formula	system	method	remark	result
Si(001)-(2×1):H at an in-plane strain of −1.5%	neutral N atom on Si's site, A = 2.29 nm² per surface cell	r2SCAN+rVV10	this method missed its lab check; includes a rearrangement of the surface; the dopant has lost some of that site's bonds	E_seg(9→2), negative = favourable -0.77 eV
Ge(001)-(2×1):Cl	neutral Bi atom on Ge's site, A = 1.28 nm² per surface cell	r2SCAN+rVV10	this method missed its lab check	E_seg(9→2), negative = favourable -0.38 eV; segregation energy to the 3rd atomic layer from the 9th, between the dimer rows (negative = energetically favored) -0.26 eV; energy change on moving the atom from the ninth to the third layer, beneath a dimer row -0.12 eV; E_seg, 9th → 4th layer, between dimer rows (negative if favorable) -0.20 eV; segregation energy from the ninth to the fourth atomic layer (under a dimer row), negative if favourable 0.01 eV; E_seg, 9th → 6th layer (negative if favorable) -0.05 eV
clean Si(001)-(2×1) with its surface layer replaced by As	neutral N atom on Si's site, A = 2.36 nm² per surface cell	rev-vdW-DF2//r2SCAN+rVV10	r2SCAN+rVV10 missed its lab check; includes a rearrangement of the surface	E_seg(9→2), negative = favourable 0.10 eV; energy change on moving the atom from the ninth to the third layer, beneath a dimer row -0.72 eV; E_seg, 9th → 4th layer, between dimer rows (negative if favorable) 0.21 eV; segregation energy from the ninth to the fourth atomic layer (under a dimer row), negative if favourable -0.43 eV; E_seg, 9th → 6th layer (negative if favorable) 0.02 eV
bare diamond(001)-2×1	neutral As atom on C's site, A = 1.01 nm² per surface cell	rev-vdW-DF2//r2SCAN+rVV10	r2SCAN+rVV10 missed its lab check; a carrier lies partly on the slab's underside; its electronic state is in doubt; the reference's carrier lies at the surface, so it depends on that one's depth	E_seg(9→2), negative = favourable -4.01 eV; segregation energy to the 3rd atomic layer from the 9th, between the dimer rows (negative = energetically favored) -3.18 eV; E_seg, 9th → 4th layer, between dimer rows (negative if favorable) -2.21 eV; segregation energy from the ninth to the fourth atomic layer (under a dimer row), negative if favourable 0.34 eV; E_seg, 9th → 6th layer (negative if favorable) -0.38 eV
clean Si(001)-2×1, strained by +1.5% in its plane	neutral C atom on Si's site, in-plane supercell area of 2.44 nm²	RPBE//r2SCAN+rVV10	r2SCAN+rVV10 missed its lab check	E_seg (9th → 2nd atomic layer), negative when favorable -0.42 eV
clean Si(001)-(2×1) with its surface layer replaced by Ge	neutral Pb atom on Si's site, A = 2.36 nm² per surface cell	r2SCAN+rVV10	this method missed its lab check	E_seg(9→2), negative = favourable -0.62 eV; segregation energy to the 3rd atomic layer from the 9th, between the dimer rows (negative = energetically favored) -0.34 eV; energy change on moving the atom from the ninth to the third layer, beneath a dimer row -0.29 eV; E_seg, 9th → 4th layer, between dimer rows (negative if favorable) -0.27 eV; segregation energy from the ninth to the fourth atomic layer (under a dimer row), negative if favourable -0.01 eV; E_seg, 9th → 6th layer (negative if favorable) -0.03 eV